First-principles data

We ran HSE06 on a Pt-for-Ag substitution in Ag3NO3Se [No. 161] (1 in 12) and found that its theoretical widest gap near the Fermi level is 1.193 eV and its theoretical gap between filled and empty levels is 0.000 eV.

When Li6CuB4O10 [No. 1] is calculated with r2SCAN0 (remark: doubtful), the theoretical widest gap near the Fermi level is 5.749 eV.

When α-GeTe [No. 160] is calculated with DD-RSH-CAM, the theoretical widest gap near the Fermi level is 0.591 eV and the theoretical gap between filled and empty levels is 0.591 eV. Experimentally, it has an optical gap of 0.8 eV (crystalline, approximate absorption edge, probably Burstein-shifted above the true gap).

When a neutral Y-on-Tl antisite (site 1 of 2) in YTl2GaI6 [R3] (30-atom cell) is calculated with vdW-DF-cx, the theoretical widest gap near the Fermi level is 1.797 eV and the theoretical gap between filled and empty levels is 0.431 eV.

We ran r2SCAN+rVV10 on a neutral Se vacancy defect (site 2 of 3) in MgZn7S5Se3 [No. 156] (48-atom cell) and found that its theoretical widest gap near the Fermi level is 1.916 eV and its theoretical gap between filled and empty levels is 1.916 eV.

When NaCaVO4 [No. 63] is calculated with HSE06, the theoretical widest gap near the Fermi level is 5.324 eV and the theoretical gap between filled and empty levels is 5.324 eV.

We ran r2SCAN+rVV10 on a neutral Mg vacancy defect in spinel MgIn2Se4 (28-atom cell) and found that its theoretical widest gap near the Fermi level is 1.494 eV and its theoretical gap between filled and empty levels is 0.000 eV.

We ran HSE06 on GeBi4Te7 [No. 164] and found that its theoretical widest gap near the Fermi level is 0.903 eV and its theoretical gap between filled and empty levels is 0.903 eV. In the lab, it shows a band gap of 0.21 eV (electrical resistivity).

We ran r2SCAN+rVV10 on a Sb-for-Sn substitution in Sn2Si5Ge7 [No. 119] (1 in 4) and found that its theoretical widest gap near the Fermi level is 0.361 eV and its theoretical gap between filled and empty levels is 0.000 eV.

We ran DD-r2SCANH on H2MnP2O7 [No. 15] and found that its theoretical widest gap near the Fermi level is 7.914 eV, its theoretical gap between filled and empty levels is 7.914 eV and its largest spin moment on one atom is 4.450 μB.

When the neutral Li self-interstitial in Li2SnI4 [No. 2] (35-atom cell) is calculated with HSE06, the theoretical widest gap near the Fermi level is 1.956 eV and the theoretical gap between filled and empty levels is 0.000 eV.

When a neutral K interstitial in TlSe-type KInS2 [I4/mcm] (32-atom cell) is calculated with HSE06, the theoretical widest gap near the Fermi level is 3.041 eV and the theoretical gap between filled and empty levels is 0.000 eV.